## otherwise H-covered GaN(0001), reaction NH2* + H* → NH3(g) (recombinative desorption) at two neighbouring top atoms (Ga-NH2 and Ga-H), H on three top atoms in four, 1.05 nm² cell
transition-state theory on rev-vdW-DF2//r2SCAN+rVV10 results
remark: r2SCAN+rVV10 missed its lab check on barriers; the products lie above the transition state; the surface rearranged as it relaxed
log10 of the rate constant in s⁻¹ at 700 °C: 6.6
log10 of the rate constant in s⁻¹ at 900 °C: 7.9
log10 of the rate constant in s⁻¹ at 1100 °C: 8.7

## α-cristobalite SiO2(101) with 4.9 single Si-OH groups per nm², reaction O-H* + RuCpEt(CO)2 → O-Ru(C5H5)(CO)2* + C2H6 (first ligand exchange), cell cross-section 1.63 nm² parallel to the surface
transition-state theory on rev-vdW-DF2//r2SCAN+rVV10 results
remark: r2SCAN+rVV10 missed its lab check on barriers
log10 of the rate constant in s⁻¹ from the adsorbed state at 100 °C: -2.1
log10 of the rate constant in s⁻¹ from the adsorbed state at 200 °C: 1.1
log10 of the rate constant in s⁻¹ from the adsorbed state at 300 °C: 3.1
log10 of the rate constant in s⁻¹ from the adsorbed state at 400 °C: 4.5

## bare Cu(111), reaction MoCl4* → MoCl3* + Cl* (further dissociation; following MoCl5 → MoCl4* + Cl*; the grafted Mo is bonded to three Cu of the surface), 0.88 nm² cell
transition-state theory on r2SCAN+rVV10 results
remark: not checked against measurements; a lower path may exist; the saddle may be that of another motion
log10 of the rate constant in s⁻¹ at 100 °C: 5.8
log10 of the rate constant in s⁻¹ at 200 °C: 7.3
log10 of the rate constant in s⁻¹ at 300 °C: 8.3
log10 of the rate constant in s⁻¹ at 400 °C: 9.0

## clean Si(001)-2×1, with one C atom just under the site, reaction BH3(g) → BH2* + H* (dissociative adsorption) at the two atoms of one dimer (bare Si and bare Si), 2.36 nm² cell
transition-state theory on RPBE//r2SCAN+rVV10 results
remark: r2SCAN+rVV10 missed its lab check on barriers
log10 of the rate constant in s⁻¹ from the adsorbed state at 400 °C: 11.8
log10 of the rate constant in s⁻¹ from the adsorbed state at 600 °C: 12.0
log10 of the rate constant in s⁻¹ from the adsorbed state at 800 °C: 12.2
log10 of the rate constant in s⁻¹ from the adsorbed state at 1000 °C: 12.3

## hydroxylated anatase TiO2(001), OH_t density = 4.7 nm⁻² (t = terminal), reaction (O)2TiCl2* + H2O → (O)2TiCl(OH)* + HCl (co-reactant's ligand exchange; following O-H* + TiCl4 → O-TiCl3* + HCl and then O-H* + O-TiCl3* → (O)2TiCl2* + HCl; the grafted Ti is bonded to two O of the surface), cell cross-section 1.28 nm² parallel to the surface
transition-state theory on ωB97M-V//r2SCAN+rVV10 results
remark: r2SCAN+rVV10 missed its lab check on barriers; the products lie above the transition state
log10 of the rate constant in s⁻¹ from the adsorbed state at 300 °C: 7.1
log10 of the rate constant in s⁻¹ from the adsorbed state at 400 °C: 7.9

## mono-Cl-terminated Si(100)-(2×1) (one Cl bonded to each dimer atom), etch step (*Ge)(*Si)(*SiCl)SiCl → the surface without it + SiCl2(g) (SiCl2 leaving, with its neighbour's Cl; Ge in place of one of the site's Si neighbours), simulation cell with a 1.18 nm² cross-section parallel to the surface
transition-state theory on HSE06-D3(BJ)//r2SCAN+rVV10 results
remark: r2SCAN+rVV10 missed its lab check on barriers; for the first to leave a perfect terrace; the products lie above the transition state
log10 of the rate constant for crossing the barrier (in s⁻¹) at 25 °C: -67.8
log10 of the rate constant for crossing the barrier (in s⁻¹) at 250 °C: -32.3
log10 of the rate constant for crossing the barrier (in s⁻¹) at 600 °C: -13.4

## H-covered Ge(001)-2×1, strained by +1.5% in its plane, reaction H* + H* → H2(g) (recombinative desorption) at the two atoms of one dimer (Ge-H and Ge-H), 2.64 nm² cell
transition-state theory on r2SCAN+rVV10 results
remark: this method missed its lab check on barriers
log10 of the rate constant in s⁻¹ at 300 °C: -4.0
log10 of the rate constant in s⁻¹ at 400 °C: -1.3
log10 of the rate constant in s⁻¹ at 500 °C: 0.6

## H-passivated Si(001)-(2×1), reaction SnCl4(g) + H* → SnCl3* + HCl(g) (exchange with a surface group; the two bonds swap partners) at a surface Ge atom next to Si, cell cross-section 2.36 nm² parallel to the surface
transition-state theory on ωB97M-V//r2SCAN+rVV10 with a CCSD(T) cluster correction results
remark: not checked against measurements; a lower path may exist
log10 of the rate constant in s⁻¹ from the adsorbed state at 800 °C: 5.9
log10 of the rate constant in s⁻¹ from the adsorbed state at 1000 °C: 7.1

## hydroxylated α-Al2O3(0001), with 5.1 terminal OH and 5.1 bridging OH per nm², reaction O-H* + HfCl4 → O-HfCl3* + HCl (first ligand exchange), calculated in a cell of 1.37 square nanometers
transition-state theory on HSE06-D3(BJ)//r2SCAN+rVV10 results
remark: r2SCAN+rVV10 missed its lab check on barriers; a higher saddle may lie on the way; other bonds change too
log10 of the rate constant (s⁻¹) for reaction from the adsorbed state at 100 °C: -6.9
log10 of the rate constant (s⁻¹) for reaction from the adsorbed state at 200 °C: -2.9
log10 of the rate constant (s⁻¹) for reaction from the adsorbed state at 300 °C: -0.3
log10 of the rate constant (s⁻¹) for reaction from the adsorbed state at 400 °C: 1.6

## otherwise H-covered Si(001)-2×1, reaction Ge2H6(g) → GeH3* + GeH3* (dissociative adsorption; GeH3 goes to the Si atom and GeH3 to the P atom) at the two atoms of one dimer (bare Si and bare P), 2.36 nm² cell
transition-state theory on rev-vdW-DF2//r2SCAN+rVV10 results
remark: r2SCAN+rVV10 missed its lab check on barriers
log10 of the rate constant in s⁻¹ from the adsorbed state at 800 °C: 10.2
log10 of the rate constant in s⁻¹ from the adsorbed state at 1000 °C: 10.6

## bare amorphous HfO2, ligand transfer O* + SO2Cl2 → O-SO2Cl* + Cl*, which hands Cl to a top Hf atom (originally bonded to 5 O), 1.19 nm² cell
transition-state theory on ωB97M-V//r2SCAN+rVV10 results
remark: not checked against measurements; one patch of a glass that a learned potential made; this method's largest rise lies between other states
log10 of the rate constant (s⁻¹) from the adsorbed state at 150 °C: 6.0
log10 of the rate constant (s⁻¹) from the adsorbed state at 250 °C: 7.2
log10 of the rate constant (s⁻¹) from the adsorbed state at 350 °C: 7.9

## clean Si0.75Ge0.25(001)-(2×1) strained to Si (−1.0%), reaction AsH3(g) → AsH2* + H* (dissociative adsorption; AsH2 goes to the Si atom and H to the Ge atom) at the two atoms of one dimer (bare Si and bare Ge), cell cross-section 2.36 nm² parallel to the surface
transition-state theory on HSE06-D3(BJ)//r2SCAN+rVV10 results
remark: r2SCAN+rVV10 missed its lab check on barriers; one random arrangement of the alloy
log10 of the rate constant in s⁻¹ from the adsorbed state at 1000 °C: 9.6

## (110) face of germanium capped with hydrogen atoms, reaction H* + H* → H2(g) (recombinative desorption) at two bonded surface atoms (Ge-H and Sn-H), cell cross-section 1.36 nm² parallel to the surface
transition-state theory on RPBE//r2SCAN+rVV10 results
remark: r2SCAN+rVV10 missed its lab check on barriers; a higher saddle may lie on the way; the surface rearranged as it relaxed
log10 of the rate constant in s⁻¹ at 300 °C: -0.7
log10 of the rate constant in s⁻¹ at 400 °C: 1.5
log10 of the rate constant in s⁻¹ at 500 °C: 3.1

## (0001) surface of β-Si3N4 covered by 6.0 NH2 and 6.0 NH per nm², reaction N-H* + MoF6 → N-MoF5* + HF (first ligand exchange), cell cross-section 1.50 nm² parallel to the surface
transition-state theory on rev-vdW-DF2//r2SCAN+rVV10 results
remark: r2SCAN+rVV10 missed its lab check on barriers; a lower path may exist
log10 of the rate constant in s⁻¹ from the adsorbed state at 300 °C: 5.2
log10 of the rate constant in s⁻¹ from the adsorbed state at 400 °C: 6.3

## otherwise clean Si(001)-2×1, with one Ga atom just under the site, reaction H* + H* → H2(g) (recombinative desorption) at the two atoms of one dimer (Si-H and Si-H), 2.36 nm² cell
transition-state theory on RPBE//r2SCAN+rVV10 results
remark: r2SCAN+rVV10 missed its lab check on barriers
log10 of the rate constant in s⁻¹ at 400 °C: -3.7
log10 of the rate constant in s⁻¹ at 600 °C: 0.3
log10 of the rate constant in s⁻¹ at 800 °C: 2.7
log10 of the rate constant in s⁻¹ at 1000 °C: 4.5

## amorphous InGaZnO4 with 6.9 OH per nm², reaction O-H* + Si2Cl6 → O-Si(SiCl3)Cl2* + HCl (first ligand exchange; SiCl3 = trichlorosilyl), 1.16 nm² cell
transition-state theory on ωB97M-V//r2SCAN+rVV10 results
remark: r2SCAN+rVV10 missed its lab check on barriers; a barrierless path may exist; a more strongly bound state lies off this path; one patch of a glass that a learned potential made; the products lie above the transition state
log10 of the rate constant in s⁻¹ from the adsorbed state at 100 °C: 7.3
log10 of the rate constant in s⁻¹ from the adsorbed state at 200 °C: 8.4
log10 of the rate constant in s⁻¹ from the adsorbed state at 300 °C: 9.1
log10 of the rate constant in s⁻¹ from the adsorbed state at 400 °C: 9.6

## AlN(0001), with OH on three in four of the top Al atoms and H2O on the rest, etch step *Al + *OH + HF(g) + H2O(g) → *Al-F + H2O(g) + H2O(g) (HF turning OH into H2O, with H2O as the proton's relay), 1.00 nm² cell
transition-state theory on HSE06-D3(BJ)//r2SCAN+rVV10 results
remark: not checked against measurements; a lower path may exist; other bonds change too; the polar slab has an unscreened field; the products lie above the transition state; the surface is metastable, as it has a lower form
log10 of the rate constant of crossing the barrier in s⁻¹ (from an intermediate, 25 °C): 0.6
log10 of the rate constant of crossing the barrier in s⁻¹ (from an intermediate, 250 °C): 6.1
log10 of the rate constant of crossing the barrier in s⁻¹ (from an intermediate, 600 °C): 9.0

## bare GaSb(110), reaction Zn (adatom) + Ga (top layer) → Zn (top layer) + Ga (adatom) (an adatom's exchange into the top layer), cell cross-section 1.58 nm² parallel to the surface
transition-state theory on r2SCAN+rVV10 results
remark: not checked against measurements
log10 of the rate constant in s⁻¹ at 400 °C: 6.1
log10 of the rate constant in s⁻¹ at 550 °C: 7.4
log10 of the rate constant in s⁻¹ at 700 °C: 8.2

## Au(111) + 5.2 Cl nm⁻² (terrace), etch step *AuCl + *Cl → AuCl2(g) (the Au is an adatom, and takes Cl from the terrace), simulation cell with a 1.16 nm² cross-section parallel to the surface
transition-state theory on RPBE//r2SCAN+rVV10 results
remark: not checked against measurements; the products lie above the transition state
log10 of the rate constant for crossing the barrier (in s⁻¹) at 25 °C: 6.1
log10 of the rate constant for crossing the barrier (in s⁻¹) at 250 °C: 8.8
log10 of the rate constant for crossing the barrier (in s⁻¹) at 600 °C: 10.3

## bare Mo(110) facet, reaction C5H5* → C5H4* + H* (ligand's decomposition on a metal; following CpH → C5H5* + H), cell cross-section 1.12 nm² parallel to the surface
transition-state theory on RPBE//r2SCAN+rVV10 results
log10 of the rate constant in s⁻¹ at 100 °C: 3.3
log10 of the rate constant in s⁻¹ at 200 °C: 5.5
log10 of the rate constant in s⁻¹ at 300 °C: 6.9
log10 of the rate constant in s⁻¹ at 400 °C: 7.9

## otherwise clean Si(001)-(2×1) with one Sb substituent in the nearest equivalent top site unbonded to the site, reaction H* + H* → H2(g) (recombinative desorption) at neighbouring atoms of two dimers in one row (Si-H and Si-H), cell cross-section 2.36 nm² parallel to the surface
transition-state theory on RPBE//r2SCAN+rVV10 results
remark: r2SCAN+rVV10 missed its lab check on barriers; a bare dimer is flat rather than buckled in some state
log10 of the rate constant in s⁻¹ at 400 °C: -1.2
log10 of the rate constant in s⁻¹ at 600 °C: 2.3
log10 of the rate constant in s⁻¹ at 800 °C: 4.5
log10 of the rate constant in s⁻¹ at 1000 °C: 6.1

## otherwise clean Si(001)-(2×1) with one Sn substituent in the nearest equivalent top site unbonded to the site, reaction Cl* + H* → HCl(g) (recombinative desorption) at neighbouring atoms of two dimers in one row (Si-Cl and Si-H), cell cross-section 2.36 nm² parallel to the surface
transition-state theory on rev-vdW-DF2//r2SCAN+rVV10 results
remark: r2SCAN+rVV10 missed its lab check on barriers; a state with two lone dangling bonds may have a lower, spin-polarized form; the products lie above the transition state; the saddle may be that of another motion
log10 of the rate constant in s⁻¹ at 400 °C: -0.6
log10 of the rate constant in s⁻¹ at 600 °C: 2.9
log10 of the rate constant in s⁻¹ at 800 °C: 5.1
log10 of the rate constant in s⁻¹ at 1000 °C: 6.6

## fluorinated β-Ga2O3(010), with 11.6 F per nm², ligand transfer F* + HBr → Br* + HF, which hands Br to a top Ga atom (originally bonded to 3 F and 2 O), 1.37 nm² cell
transition-state theory on r2SCAN+rVV10 results
remark: this method missed its lab check on barriers; the barrier may be largely the molecule's release from another site; the surface is metastable, as it has a lower form
log10 of the rate constant (s⁻¹) from the adsorbed state at 150 °C: 11.3
log10 of the rate constant (s⁻¹) from the adsorbed state at 250 °C: 11.6
log10 of the rate constant (s⁻¹) from the adsorbed state at 350 °C: 11.8